First-principles data

low-density amorphous InGaZnO4 (5.53 g/cm³), nearest metal to an H on metal at an O vacancy holding two H (charge 0) / r²SCAN ΔSCF (remark: not checked against measurements; a learned potential made the glass; some sites include a lasting rearrangement of the glass) / core-level Zn 2p binding-energy shift (relative to its element's mean in the defect-free film, highest of 4 sites where that is Zn) 0.49 eV / scatter (1σ) of the core-level Zn 2p binding-energy shift (over 4 sites where that is Zn) 0.25 eV